compound & symmetry & theory & maximum ρλ over the transport axes [×10⁻¹⁶ Ω m²] \\
\hline
MgPd3Au2 & Cmmm & r²SCAN & 17.3 \\
La2ScIn3 & P4/mmm, #123 & r²SCAN & 38.7 \\
Ca2Au3Zn & Cm, #8 & r²SCAN & 16.5 \\
Ti3Mn & P4/mmm, #123 & r²SCAN & 21.9 \\